Calculated properties

Cr4 Cu8 Ge7 O24 (space group P2/m); r²SCAN+U; calculated lowest direct bandgap 1.30 eV
In7Ge3 (space group P-3m1); r2SCAN; formation energy from the elements 0.01 eV per atom